Computed values

Crystal; Case; Functional; Remark; Result
amorphous SiO2 with 4.1 OH per nm²; "reaction O-H* + O-GeH3* → (O)2GeH2* + H2 (later ligand exchange; following O-H* + Ge2H6 → O-GeH3* + GeH4; the grafted Ge is bonded to one O of the surface; GeH3 = germyl), 1.45 nm² cell"; r2SCAN+rVV10; one patch of a glass that a learned potential made; "q_Bader of the reacting O atom at the TS -1.48 e; q_Bader of the reacting Ge atom at the TS 1.86 e"
bare Pt(111); reaction H2O → OH* + H* (dissociative adsorption), 1.07 nm² cell; r2SCAN+rVV10; its electronic state is in doubt; "q_Bader of the reacting O atom at the TS -0.94 e; q_Bader of the reacting H atom at the TS 0.22 e"